| Crystal | Space group | System | Method | Remark | Result |
|---|---|---|---|---|---|
| D022 Al3V | I4/mmm | Al3Ti-type structure | hybrid DFT (HSE06) | not checked against measurements | ballistic-limit conductance per cross-sectional area, current crossing the (001) plane 0.0575 ×10¹⁵ S/m²; ballistic-limit conductance per cross-sectional area, current crossing the (100) plane 0.0408 ×10¹⁵ S/m²; ballistic-limit conductance per cross-sectional area, current crossing the (110) plane 0.0388 ×10¹⁵ S/m²; ballistic-limit conductance per cross-sectional area, current crossing the (101) plane 0.0458 ×10¹⁵ S/m²; ballistic-limit conductance per cross-sectional area, current crossing the (111) plane 0.0427 ×10¹⁵ S/m²; ⟨G/A⟩ in the ballistic limit, averaged over all plane normals 0.0476 ×10¹⁵ S/m² |
| Ga3Ni5Sn2 | Cmcm | structure optimized with r2SCAN, axes chosen so that b > c > a | r²SCAN+SOC + Boltzmann transport with a constant relaxation time | the same calculation in r2SCAN missed its lab check on Hall coefficients for a constant mean free path; so anisotropic that a polycrystal's value can lie far from the mean | ordinary Hall coefficient R_0 at 295 K in a weak field parallel to a (negative for electron-like carriers) 2.47 ×10⁻¹⁰ m³/C; ordinary Hall coefficient R_0 at 295 K in a weak field parallel to b (negative for electron-like carriers) 0.688 ×10⁻¹⁰ m³/C; low-field ordinary Hall coefficient R_H at 295 K for B ∥ c 1.25 ×10⁻¹⁰ m³/C; low-field ordinary Hall constant at 295 K, averaged over field directions (positive if hole-like) 1.47 ×10⁻¹⁰ m³/C |
| pristine (100) surface of TiN | - | HfCl4 adsorbed on a full inhibitor layer of aniline (bound by aniline → C6H6N* + ½ H2; 4.5 per nm²), 1.78 nm² supercell | r²SCAN+rVV10 | not checked against measurements | E_ads of the molecule (negative = bound) -0.38 eV |
| amorphous In-Ga-Zn oxide (In:Ga:Zn = 4:2:3) | - | O atom (neighbours In at 2.10 Å (which has 6 O), In at 2.15 Å (5 O), In at 2.27 Å (6 O), In at 2.28 Å (5 O); 2.4 Å from the defect) at interstitial H (charge -1; as H on metal; nearest metals In at 1.8 Å, In at 2.0 Å, Ga at 2.1 Å, In at 2.6 Å and In at 3.5 Å) | DFT (r2SCAN) | not checked against measurements; a learned potential made the glass; usually not the lowest form at this charge; without the cell's charged background, about 0.2 eV higher per unit of positive charge; with the core hole its sign may differ | initial-state O 1s core-level binding energy shift relative to the O average in the defect-free film -0.36 eV; O 1s BE shift (initial state only, same atom, defective minus pristine) -0.53 eV |
| amorphous Ga2O3 | - | Ga atom (bonded to 5 O; to 6 O without the defect; 2.65 Å from the defect) at interstitial H (charge -1; as a hydroxyl; nearest metals Ga at 2.4 Å, Ga at 2.5 Å, Ga at 2.5 Å, Ga at 2.6 Å and Ga at 2.7 Å) | LAK on r²SCAN geometries | such values missed their lab check; a learned potential made the glass; metals trap two of the electrons, and in HSE06 such forms are almost never as stable as charge +1; includes a lasting rearrangement of the glass | ⁷¹Ga C_Q 19.8 MHz |
| gas-phase dissociation GeCl3(OiPr)⁺ → GeCl2(OiPr) + Cl⁺ | - | - | ωB97M-V//ωB97X-D3(BJ) | not checked against measurements; the ion is at best metastable | ΔE of dissociation at 0 K 7.01 eV |
| a-InGaZnO4 (low density, 4.75 g/cc) | - | O atom (bonded to 2 In and 1 Zn; 3.25 Å from the defect) at interstitial H (charge -1; as a hydroxyl; nearest metals Ga at 2.4 Å, Zn at 2.7 Å, In at 2.7 Å, In at 2.9 Å and Ga at 2.9 Å) | DFT (r2SCAN) | not checked against measurements; a learned potential made the glass; it may ionize in a larger cell; metals trap two of the electrons, and in HSE06 such forms are almost never as stable as charge +1; without the cell's charged background, about 0.2 eV higher per unit of positive charge; with the core hole its sign may differ | initial-state O 1s core-level binding energy shift relative to the O average in the defect-free film -0.85 eV; O 1s BE shift (initial state only, same atom, defective minus pristine) -1.08 eV |
| Si2H6 on Si-terminated tetragonal MoSi2(112) | - | - | r²SCAN+rVV10//rev-vdW-DF2 | the same calculation in rev-vdW-DF2 missed its lab check | E_ads (negative if bound) -0.38 eV; E_f (vs. SiH4(g), H2(g)) -0.25 eV |
| sinoite (N2OSi2) | - | Si vacancy (V_{Si}), total magnetic moment 0 μB for q = -2 and 1 μB for q = -3, metastable configuration at q = -2 | DFT (r2SCAN) | a lower electronic state was found; such energies were too low in their lab check | vertical photoionization energy for electron emission from charge state -3 4.16 eV; E_em^vert (h⁺ capture, initial q = -3) 1.46 eV |
| hydroxylated monoclinic HfO2(-111) surface (2.3 terminal OH/nm², 2.3 bridging OH/nm²) | - | C atom (bonded to 3 H and Si; one of 3 alike) of intact adsorbed trimethyl(pyrrolidino)silane, coverage = 0.76/nm2 | HSE06 ΔSCF on r²SCAN+rVV10 geometries | not checked against measurements | core-level C 1s binding-energy shift (relative to C bonded to 3 H and Si in gaseous SiMe3(NC4H8)) -0.32 eV |
| a free-standing (111) film of 8 cation layers cut from polar orthorhombic (Pca21) ZrO2 | - | polar axis c, in-plane lattice relaxed, with areas as cut, bare | r²SCAN+rVV10 | not checked against measurements; includes the effect of the field from its faces' net charge | surface excess energy per unit area relative to the parent crystal, averaged over both sides 1.668 J/m²; excess energy over the monoclinic bulk crystal (space group P21/c) 332.5 meV per cation |
| amorphous SiO2 with 4.1 OH per nm² | - | reaction O-[C4H12NSi]* + HfCp(OMe)3 → O-Hf(C5H5)(OMe)2* + [C4H12NSi]OMe (HfCp(OMe)3 = (cyclopentadienyl)trimethoxohafnium) at a full inhibitor layer of bis(dimethylamino)dimethylsilane (bound by SiMe2(NMe2)2 + H* → SiC4H12N* + C2H7N; 2.1 per nm²), 1.45 nm² cell | r²SCAN+rVV10 | not checked against measurements; one patch of a glass that a learned potential made; the separated products may be too high; the slab has a lower form | overall energy change of reaction from isolated reactants to isolated products -0.08 eV |
| the reaction 1/2 [RuF5]2(g) + 5/2 N2H4(g) → Ru(s) + 5/2 NHNH(g) + 5 HF(g) | - | - | ωB97M(2) with measured sublimation enthalpies | the same calculation in ωB97M-V missed its lab check | ΔH_298K for the reaction -1.64 eV |
| Ga-substituted wurtzite Zn0.67Mg0.33O (cation-site fraction 12.5%) with compensating cation vacancies (cation-site fraction 6.25%) | - | cell and ions relaxed to zero stress, single Zn23Mg16Ga6O48 SQS cell | hybrid DFT (HSE06) | not checked against measurements | clamped static relative permittivity perpendicular to the c axis 6.98; ε_33^S (static) 9.40 |
| the gas-phase oxidative addition RhCl(CO) + SiH2Cl2 → Rh(SiH2Cl)Cl2(CO) | - | - | ωB97M-V//ωB97X-D3(BJ) | this method missed its lab check on activation energies | activation enthalpy at 298 K relative to the separated reactants on the triplet surface 49.3 kJ/mol |
| gaseous TeH(NHMe) | - | name: hydrido(methylamido)tellurium | ωB97M-V without VV10//ωB97X-D3(BJ) | not checked against measurements | mean electronic polarisability at zero frequency 9.53 Å³ |
| an O vacancy with added 2 H near the interface of amorphous Al2O3 on amorphous InGaZn4O7 | - | 1.9 Å into the amorphous Al2O3 from interface 1 | DFT (r2SCAN) | one site in one model; a lower structure may be missing; the passivant doesn't stay bonded at the defect; its depth differs with its charge; not checked against measurements | reaction energy of passivation with H2 as the atomic reservoir, E_F at midgap of amorphous InGaZn4O7 (negative if exothermic) -1.45 eV |
| an isolated pair of neutral C and Tl atoms | - | lowest electronic state found, spin-unrestricted | scalar-relativistic r²SCAN | - | S² expectation value at an internuclear distance of 1.1 Å 0.75; S² expectation value at an internuclear distance of 1.2 Å 0.76; S² expectation value at an internuclear distance of 1.3 Å 0.76; S² expectation value at an internuclear distance of 1.4 Å 0.76; S² expectation value at an internuclear distance of 1.5 Å 0.76; S² expectation value at an internuclear distance of 1.6 Å 0.76 |
| adsorbed H2O2 on a fluorinated α-Al2O3 (0001) surface carrying 15.3 bridging F atoms per nm² | - | associative (non-dissociative) adsorption at 0.73 nm⁻² | ωB97M-V//r²SCAN+rVV10 | not checked against measurements | adsorption energy E_ads (negative = exothermic) -0.22 eV |
| a-MoO3 with 4.1 OH/nm² (Mo native oxide model) | - | inhibitor layer of butanethiol (bound by BuSH + OH* → C4H9S* + H2O), 1.46 nm² supercell | optB88-vdW//r²SCAN+rVV10 | r2SCAN+rVV10 missed its lab check on layers' densities and losses; one patch of a glass that a learned potential made; the full layer is unfavourable at 200 °C and 100 Pa; this layer may not form | reaction energy per molecule for raising the grafting density from 3.4 to 4.1 nm⁻² 0.07 eV |
| complex of a Ga vacancy and added H near the a-Al2O3/a-InGa3Zn2O8 heterointerface | - | 2.2 angstroms inside the InGa3Zn2O8 (amorphous) from interface 1 | hybrid DFT (HSE06) | one site in one model; includes a wider rearrangement of the stack; not checked against measurements | reaction energy of passivation with H2 as the atomic reservoir, E_F at midgap of amorphous InGa3Zn2O8 (negative if exothermic) -2.18 eV |
| an adatom of Y on free-standing monolayer h-BN | - | - | rev-vdW-DF2 | a further charge may be stable | stable charge state at midgap Fermi level 0.00 e |
| tetragonal (P42/nmc) Hf0.5Zr0.5O2 with Sr on 3.12% of the cation sites and compensating vacancies on 1.56% of the O sites | - | clamped to the polar phase's (111) plane at -1% biaxial strain, in its own lowest orientation, one quasi-random Zr16Hf15SrO63 cell | DFT-LDA | the same calculation in r2SCAN+rVV10 missed its lab check; the tetragonal cell is distorted, and is tetragonal only on average | mean static dielectric constant at fixed strain 29.4; static κ normal to the film at fixed strain, fourfold axis about 55° off the film normal 29.2; minimum principal value of the static relative permittivity tensor at fixed strain 23.4; middle eigenvalue of the static dielectric tensor at fixed strain 30.4; largest principal low-frequency dielectric constant, clamped (fixed strain) 34.5 |
| bare, unpassivated (110) RuAl | - | C atom (in C4H4S; bonded to H and 2 C, and to Ru of the surface) of reacted thiophene (rearranged), coverage = 1.00/nm2 | PBEsol ΔSCF on r²SCAN+rVV10 geometries | not checked against measurements; other products may be lower | core-level C 1s binding-energy shift (relative to C bonded to H and 2 C in gaseous thiophene, after adding the adsorbate-free surface's work function) -1.25 eV |
| wurtzite GaN | P63mc | Ni on Ga's site, neutral, 3 unpaired electrons, 1e20 defects/cm³, 300 K, relaxation-time approximation | PBEsol (partly with r²SCAN force constants) + T-matrix and Boltzmann transport | the same calculation in r2SCAN missed its lab check; leaves out scattering by the defect's spin or reorientation | frequency up to which the spectral thermal conductivity integrates to 50% of κ_lat 2.8 THz; phonon MFP at 50% thermal conductivity accumulation 480 nm |
| the gas-phase dissociation V(OiPr)2 → V(OiPr) + OiPr | - | - | r²SCAN-D4//ωB97X-D3(BJ) | not checked against measurements | bond dissociation energy at 0 K 4.70 eV |
| a-In–Ga–Zn–O with cation ratio In:Ga:Zn = 2:1:2 | - | O atom (bonded to 2 In and 1 Zn; 3.93 Å from the defect) at an O vacancy (charge 0; the missing O was bonded to 2 In and 2 Zn; nearest metals In at 2.0 Å, In at 2.2 Å, Zn at 2.6 Å, Zn at 3.1 Å and In at 3.7 Å) | HSE06 on r²SCAN geometries | such values missed their lab check; a learned potential made the glass; it may ionize in a larger cell; the sign means little, as η is near 1 | nuclear quadrupole coupling constant C_Q of ¹⁷O -3.44 MHz |
| H at an interstitial site in amorphous Ga-Zn oxide (Ga:Zn = 1:5 at. ratio) | - | structure 3, 150 atoms per cell | HSE06 (relaxed in HSE06) | a learned potential made the glass; the activation energy is too high, to judge by measurements | long-range migration barrier from the lowest-energy site, charge state +1 1.02 eV |
| *CH2NH → *CH2 + *NH on the Si-terminated (111) facet of NiSi2 | - | - | rev-vdW-DF2 | this method missed its lab check | reaction barrier measured from the adsorbed reactant 1.55 eV; apparent activation energy relative to the gas-phase reactant 0.13 eV |
| step in which adsorbed Ir(CH2CHCH2)3 and adsorbed O react to give adsorbed Ir(CH2CHCH2)2 and adsorbed CH2CH(CH2)O on Ir(211) | - | - | optB88-vdW//rev-vdW-DF2 | this method puts whole depositions too far uphill | energy change of the surface reaction, each species adsorbed on its own -0.05 eV |
| the gas-phase dissociative ionization e⁻ + AlH(NEt2) → AlH + NEt2⁺ (rearranged) + 2 e⁻ | - | - | PBE0-D3(BJ)//ωB97X-D3(BJ) | not checked against measurements | thermochemical reaction threshold ΔE(0 K) 7.64 eV |
| ionizing collision of an electron with a free MnO3Cl molecule producing MnO2Cl + O⁺ + 2e | - | - | CCSD(T)//ωB97X-D3(BJ) | not checked against measurements; some of this molecule's thresholds have a large triples correction; a ground state's spin is unsure; spin-contaminated | thermochemical reaction threshold ΔE(0 K) 17.25 eV |